## ScMn6Ge6 (P6/mmm)
r2SCAN results
crystal density: 7.32 g/cc
decomposition energy ΔE_d (compound minus competing phases): 3 meV atom⁻¹
crystal binding energy relative to isolated atoms: 3.88 eV per atom
D(E_F): 0.23 per eV per atom